diamond cubic Si, Al_Si–S_Si center, charge 0, spin 1/2, about Cs symmetry, nucleus: Si with 4 Si at 2.35 to 2.36 Å, 5.78 Å from the atom with the most spin by DD-PBE0 on HSE06 geometries (remark: the isotropic part lacks core polarization) -> isotropic ²⁹Si hyperfine coupling a -27.7 MHz, axial ²⁹Si hyperfine coupling b (A∥ = a + 2b) -1.26 MHz